DFT (r2SCAN) run on ZrO2 (P42/nmc), Ca substituting for Zr, 1 in 16 finished: cell parameter a = 3.632 angstrom, unit cell dimension c = 5.197 angstrom, average bond length at the dopant site (4 nearest neighbors) = 2.286 angstrom, relative change in volume per atom = 1.101 %
DFT (r2SCAN) run on Ca₂Pt₃PdGe₄ (P4̄m2) finished: cell parameter a = 4.349 angstrom, unit cell dimension c = 9.946 angstrom